Computed values

| compound | symmetry | method | formation energy [eV/atom] |
|---|---|---|---|
| K6SiO4Br2 | F-43m | r2SCAN+rVV10 | -1.95 |
| antiperovskite La$_{3}$PbC | - | r²SCAN | -0.58 |